DFT results

gaseous RuCpCl(CO)2 by PBE0-D3(BJ) -> min. d(Ru-C) (central atom–ligand) 1.871 Å, upper end of the range of central Ru to ligand C distances 2.262 Å, R(Ru-Cl), central atom-ligand 2.374 Å, IAO partial charge of the central Ru atom 0.69 e, q(Ru) of the central atom from Bader analysis 0.88 e
gaseous RuCp(SiH3)(CO)2⁻, doublet, anion of: dicarbonyl(cyclopentadienyl)(silyl)ruthenium by ωB97X-D3(BJ) -> distance from the Ru centre to the nearest ligand C atom 1.818 Å, longest Ru(center)–C(ligand) distance 2.665 Å, ruthenium–silicon distance 2.311 Å, angle C-Ru-C 97 deg, smallest angle at Ru between C and a Cp ring centroid 124 deg, widest C-Ru-Cp bond angle 131 deg
gaseous Ru(vtms)(CO)4, vtms: vinyltrimethylsilane by PBE0-D3(BJ) -> min. d(Ru-C) (central atom–ligand) 1.921 Å, upper end of the range of central Ru to ligand C distances 2.246 Å, IAO partial charge of the central Ru atom 0.57 e, q(Ru) of the central atom from Bader analysis 0.75 e
gaseous Ru(MeCp)H⁻, doublet, anion of: hydrido(methylcyclopentadienyl)ruthenium by ωB97X-D3(BJ) (remark: a ground state's spin is unsure) -> distance from the Ru centre to the nearest ligand C atom 2.091 Å, longest Ru(center)–C(ligand) distance 2.289 Å, central atom–ligand distance d(Ru–H) 1.727 Å, H-Ru-MeCp angle 138 degrees
gaseous Ru(iPrCp), name: (isopropylcyclopentadienyl)ruthenium by ωB97X-D3(BJ) -> distance from the Ru centre to the nearest ligand C atom 2.086 Å, longest Ru(center)–C(ligand) distance 2.172 Å
gaseous Ru(dmbd)(CO)2, name: dicarbonyl(2,3-dimethylbutadiene)ruthenium by ωB97X-D3(BJ) -> distance from the Ru centre to the nearest ligand C atom 1.901 Å, longest Ru(center)–C(ligand) distance 2.196 Å, angle C-Ru-C 97 deg, smallest C-Ru-dmbd angle 123 degrees, largest C-Ru-dmbd angle 124 degrees
gaseous Ru(allyl)2(cod), cod: 1,5-cyclooctadiene by PBE0-D3(BJ) -> min. d(Ru-C) (central atom–ligand) 2.168 Å, upper end of the range of central Ru to ligand C distances 2.249 Å, IAO partial charge of the central Ru atom 0.79 e, q(Ru) of the central atom from Bader analysis 0.73 e
gaseous RuCpEt(CO)2⁺, doublet, cation of: dicarbonyl(cyclopentadienyl)(ethyl)ruthenium by ωB97X-D3(BJ) -> distance from the Ru centre to the nearest ligand C atom 1.958 Å, longest Ru(center)–C(ligand) distance 2.250 Å, smallest angle between two Ru–C bonds at the same Ru atom 83 deg, max. bond angle C-Ru-C 99 deg, smallest angle at Ru between C and a Cp ring centroid 111 deg, widest C-Ru-Cp bond angle 130 deg
gaseous RuCpMe(CO)2, name: dicarbonyl(cyclopentadienyl)(methyl)ruthenium by ωB97X-D3(BJ) -> distance from the Ru centre to the nearest ligand C atom 1.864 Å, longest Ru(center)–C(ligand) distance 2.258 Å, smallest angle between two Ru–C bonds at the same Ru atom 87 deg, max. bond angle C-Ru-C 92 deg, smallest angle at Ru between C and a Cp ring centroid 119 deg, widest C-Ru-Cp bond angle 129 deg
gaseous Ru(CO)2(NH3), name: amminedicarbonylruthenium by ωB97X-D3(BJ) -> distance from the Ru centre to the nearest ligand C atom 1.780 Å, longest Ru(center)–C(ligand) distance 1.832 Å, ruthenium–nitrogen distance 2.204 Å, angle C-Ru-C 86 deg, smallest C–Ru–N bond angle 98 deg, θ<sub>max</sub>(C–Ru–N) 176 deg
gaseous RuCp(SiH3)(CO)⁻, doublet, rearranged, anion of: carbonyl(cyclopentadienyl)(silyl)ruthenium by ωB97X-D3(BJ) -> shortest Ru–C distance 1.820 Å, ruthenium–silicon distance 2.336 Å
gaseous Ru(dmbd)(CO)3, name: tricarbonyl(2,3-dimethylbutadiene)ruthenium by ωB97X-D3(BJ) -> distance from the Ru centre to the nearest ligand C atom 1.924 Å, longest Ru(center)–C(ligand) distance 2.183 Å, smallest angle between two Ru–C bonds at the same Ru atom 93 deg, max. bond angle C-Ru-C 99 deg, smallest C-Ru-dmbd angle 119 degrees, largest C-Ru-dmbd angle 121 degrees
gaseous Ru(C4H6)(CO)2⁻, doublet, anion of: (butadiene)dicarbonylruthenium by ωB97X-D3(BJ) -> distance from the Ru centre to the nearest ligand C atom 1.868 Å, longest Ru(center)–C(ligand) distance 2.219 Å, angle C-Ru-C 96 deg, smallest C-Ru-C4H6 angle 126 degrees, largest C-Ru-C4H6 angle 130 degrees
gaseous Ru(allyl)(CO)⁺, singlet, cation of: (allyl)(carbonyl)ruthenium by ωB97X-D3(BJ) -> distance from the Ru centre to the nearest ligand C atom 1.828 Å, longest Ru(center)–C(ligand) distance 2.117 Å, C-Ru-allyl angle 96 degrees
gaseous RuCp(allyl)⁺, doublet, cation of: (allyl)(cyclopentadienyl)ruthenium by ωB97X-D3(BJ) -> distance from the Ru centre to the nearest ligand C atom 2.087 Å, longest Ru(center)–C(ligand) distance 2.251 Å, Cp-Ru-allyl angle 139 degrees
gaseous Ru(allyl)2(CO), name: bis(allyl)(carbonyl)ruthenium by ωB97X-D3(BJ) -> distance from the Ru centre to the nearest ligand C atom 1.777 Å, longest Ru(center)–C(ligand) distance 2.166 Å, C-Ru-allyl angle 99 degrees, allyl-Ru-allyl angle 161 degrees